First-principles data

## bare TiN(100), surface Ti atom (bonded to 5 N, and to S of the adsorbate; 0.1 Å below the adsorbate-free surface's top heavy atom) beside intact adsorbed BuSH, coverage 0.86 per nm²
PBEsol ΔSCF on r2SCAN+rVV10 geometries results
remark: its lab check passed, but had no case like this
core-level Ti 2p3/2 binding-energy shift (relative to the substrate's own line): 0.06 eV

## bare C54-TiSi2(001), surface Ti atom (bonded to 7 Si, and to Cl of the adsorbate; level with the adsorbate-free surface's top heavy atom) beside adsorbed atomic Cl, coverage 0.64 per nm²
RPBE ΔSCF on r2SCAN+rVV10 geometries results
remark: its lab check passed, but had no case like this; the thin slab distorts; the surface is metastable, as it has a lower form; includes a rearrangement of the slab; a bond of the surface opens
core-level Ti 2p3/2 binding-energy shift (relative to the substrate's own line): 0.56 eV